Computed values

r2SCAN+rVV10 run on V0.25Cd0.75S (space group P6_3mc), randomly mixed alloy finished: energy of formation = -0.77 eV/atom
r²SCAN run on As2LaRu2 (space group I4/mmm) finished: energy of formation = -0.86 eV/atom
r²SCAN run on Fe0.25Al3.75C3 (space group R-3m), randomly mixed alloy finished: energy of formation = -0.14 eV/atom
r2SCAN+rVV10 run on ZrS2Cl2 (space group C2/m) finished: energy of formation = -1.67 eV/atom